Calculations on an ordered monolayer of the thiol C2H6S (R-SH → RS* + ½ H2, R = ethyl) on clean Pt(111) single-crystal surface (1-molecule cell, 5 molecules/nm²) with optB88-vdW on rev-vdW-DF2 geometries (remark: not checked against measurements; noisy by about 0.05 eV) yield a substrate work function before coating of 6.01 eV.

Calculations on an ordered monolayer of the amine C18H39N (R-NH2 → RNH2*, R = octadecyl) on clean tetragonal W₂N(001) with the β-Mo₂N structure (1-molecule cell, 5.46 molecules/nm²) with rev-vdW-DF2 (remark: not checked against measurements) yield a substrate work function before coating of 4.23 eV.